formula & symmetry & system & theory & cell volume per atom [Å^3/atom] \\
\hline
Ba2CaRu3O9 & R-3m & - & r2SCAN & 13.2 \\
Al3B2Sb5 & No. 119 & under biaxial strain of -4.5% in the (001) plane & PBEsol & 23.1 \\
V6CrGe & No. 200 & uniaxial strain ε = -2.4% along [001] & PBEsol & 12.6 \\
ordered In0.5Ga0.5P & No. 156 & - & PET-OMat-S (machine-learned potential) & 23.6 \\
C10H10Br4N2Zn & No. 14 & - & r2SCAN+D3(BJ) & 13.5 \\
SrSb4O6Br2 & No. 139 & under biaxial strain of +1.5% in the (001) plane & HSE06+D3 & 18.0 \\
VPt2S2Se4 & No. 156 & ferromagnetic (10-10) sheets with alternating magnetization & r2SCAN+D3(BJ) & 20.0 \\
ordered In0.25Ga0.5Al0.25Sb & No. 111 & - & HSEsol & 29.6 \\
LaTiFe2Ge2 & P-3m1 & - & PBEsol & 16.8 \\
Hf2CoNiSi2Ge2 & No. 1 & P1 configuration, 50% heteroatomic pairs & r2SCAN & 14.5 \\
MgPbSn2Te4 & No. 74 & Imma configuration, 46% heteroatomic pairs & PET-OMAD-S (machine-learned potential) & 30.5 \\
Au2AgSn & No. 123 & - & MACE-MPA-0 (machine-learned potential) & 19.9 \\